Calculated properties

We ran HSE06 on a chromium substitutional on indium in InAs (defect charge +1, spin magnetic moment 2 μ_B) and found that its Cr self-force constant (same in all directions) is 8.4 eV/Å².